DFT results

When Ca₂BeN₂ (I4/mmm) is calculated with r2SCAN, the Vzz(Ca) is 4.66 ×10²¹ V/m², the η of the EFG at Ca is 0.00, the size of the Ca NMR quadrupolar coupling CQ is 4.59 MHz, the highest nuclear quadrupole resonance frequency of calcium is 0.984 MHz, the Vzz(Be) is -1.66 ×10²¹ V/m² and the η of the EFG at Be is 0.00. When SrHfS₃ (C2/m) is calculated with r2SCAN, the Vzz(Sr) is -3.62 ×10²¹ V/m², the η of the EFG at Sr is 0.20, the size of the Sr NMR quadrupolar coupling CQ is 26.7 MHz, the highest nuclear quadrupole resonance frequency of strontium is 4.43 MHz, the Vzz(Hf) is -6.31 ×10²¹ V/m² and the η of the EFG at Hf is 0.84. We ran r²SCAN+rVV10 on C13H13BrO4S (P-1) and found that its Vzz(S) is -20.2 ×10²¹ V/m², its η of the EFG at S is 0.25, its size of the S NMR quadrupolar coupling CQ is 33.9 MHz, its highest nuclear quadrupole resonance frequency of sulfur is 17.1 MHz, its Vzz(Br) is 73.1 ×10²¹ V/m² and its η of the EFG at Br is 0.06. When C₁₇H₁₃CuIN₃S (P1̄) is calculated with r²SCAN+rVV10, the Vzz(Cu) is 5.27 ×10²¹ V/m², the η of the EFG at Cu is 0.07, the size of the Cu NMR quadrupolar coupling CQ is 28.0 MHz, the highest nuclear quadrupole resonance frequency of copper is 14.0 MHz, the Vzz(S) is 19.1 ×10²¹ V/m² and the η of the EFG at S is 0.26. When TiNbB₄ (Immm) is calculated with r2SCAN, the Vzz(Ti) is 2.31 ×10²¹ V/m², the η of the EFG at Ti is 0.18, the size of the Ti NMR quadrupolar coupling CQ is 13.8 MHz, the highest nuclear quadrupole resonance frequency of titanium is 2.95 MHz, the Vzz(Nb) is 3.74 ×10²¹ V/m² and the η of the EFG at Nb is 0.25. We ran r2SCAN on Ti2Pd2InAl (P-6m2) and found that its Vzz(Ti) is -3.91 ×10²¹ V/m², its η of the EFG at Ti is 0.00, its size of the Ti NMR quadrupolar coupling CQ is 23.3 MHz, its highest nuclear quadrupole resonance frequency of titanium is 5.00 MHz, its Vzz(In) is 13.2 ×10²¹ V/m² and its η of the EFG at In is 0.01. We ran r2SCAN on UOF4 (R3m) and found that its Vzz(U) is 69.8 ×10²¹ V/m², its η of the EFG at U is 0.64, its Vzz(O) is 2.30 ×10²¹ V/m², its η of the EFG at O is 0.38, its size of the O NMR quadrupolar coupling CQ is 1.43 MHz and its highest nuclear quadrupole resonance frequency of oxygen is 0.417 MHz. We ran r²SCAN+rVV10 on C₁₆H₁₄N₂OS (P2₁) and found that its Vzz(O) is -18.0 ×10²¹ V/m², its η of the EFG at O is 0.39, its size of the O NMR quadrupolar coupling CQ is 11.2 MHz, its highest nuclear quadrupole resonance frequency of oxygen is 3.26 MHz, its Vzz(S) is -21.9 ×10²¹ V/m² and its η of the EFG at S is 0.78. We ran r²SCAN+U+rVV10 on CsMgFe₂Cl₈ (P1̄) and found that its Vzz(Cs) is 6.50 ×10²¹ V/m², its η of the EFG at Cs is 0.87, its size of the Cs NMR quadrupolar coupling CQ is 0.539 MHz, its highest nuclear quadrupole resonance frequency of cesium is 0.106 MHz, its Vzz(Mg) is -0.26 ×10²¹ V/m² and its η of the EFG at Mg is 0.61. We ran r2SCAN on Cu₃Zn₂Al₈ (Cmmm) and found that its Vzz(Zn) is 1.45 ×10²¹ V/m², its η of the EFG at Zn is 0.18, its size of the Zn NMR quadrupolar coupling CQ is 4.27 MHz and its highest nuclear quadrupole resonance frequency of zinc is 1.27 MHz. When Ba₂Mg₄Zn₃In (P4̄m2) is calculated with r2SCAN, the Vzz(Ba) is -1.05 ×10²¹ V/m², the η of the EFG at Ba is 0.28, the size of the Ba NMR quadrupolar coupling CQ is 5.99 MHz, the highest nuclear quadrupole resonance frequency of barium is 3.03 MHz, the Vzz(In) is -11.7 ×10²¹ V/m² and the η of the EFG at In is 0.00. We ran r2SCAN on Ba₆Mg₅Zn (Cmmm) and found that its Vzz(Zn) is 0.60 ×10²¹ V/m², its η of the EFG at Zn is 0.45, its size of the Zn NMR quadrupolar coupling CQ is 1.78 MHz and its highest nuclear quadrupole resonance frequency of zinc is 0.514 MHz.